Calculated properties

[r2SCAN+rVV10] free-standing Hf0.5Zr0.5O2 slab (parent phase: polar orthorhombic Pca21, orientation: (001), cation layers: 8), polar along c, alternating Hf/Zr cation planes, lateral lattice relaxed (areas as cut), bare surfaces named after the polarization direction as cut (remark: this method missed its lab check; the film left that phase as it relaxed, and what it became depends on the search): change from the bulk in the spacing between cation layers 1 and 2 (counted from the polarization's positive face) = -3.8 %, change from the bulk in the spacing between cation layers 2 and 3 (counted from the polarization's positive face) = 12.6 %, change from the bulk in the spacing between cation layers 3 and 4 (counted from the polarization's positive face) = -4.5 %, change from the bulk in the spacing between cation layers 4 and 5 (counted from the polarization's positive face) = 12.2 %, change from the bulk in the spacing between cation layers 5 and 6 (counted from the polarization's positive face) = -4.5 %, change from the bulk in the spacing between cation layers 6 and 7 (counted from the polarization's positive face) = 12.6 %
[r2SCAN+rVV10] a free-standing (101) film of 6 cation layers cut from polar orthorhombic (Pca21) HfO2, polar axis c, bare (remark: this method missed its lab check; it may have no barrier to the lower form; only metastable): change from the bulk in the spacing between cation layers 1 and 2 (counted from the polarization's positive face) = -0.3 %, change from the bulk in the spacing between cation layers 2 and 3 (counted from the polarization's positive face) = -3.9 %, change from the bulk in the spacing between cation layers 3 and 4 (counted from the polarization's positive face) = -3.5 %, change from the bulk in the spacing between cation layers 4 and 5 (counted from the polarization's positive face) = 8.9 %, change from the bulk in the spacing between cation layers 5 and 6 (counted from the polarization's positive face) = -12.1 %
[r2SCAN+rVV10] unsupported 6-cation-layer ZrO2 (100) slab cleaved from the antipolar Pbca phase, hkl in the 10.1 × 5.3 × 5.1 Å cell setting, O → 2 Cl substitution at a coverage of 1 per 27 Å² on each surface (remark: not checked against measurements): change from the bulk in the spacing between cation layers 1 and 2 (counted from the surface, mean of both faces) = 0.7 %, change from the bulk in the spacing between cation layers 2 and 3 (counted from the surface, mean of both faces) = 0.1 %, change from the bulk in the spacing between cation layers 3 and 4 (counted from the surface, mean of both faces) = 0.2 %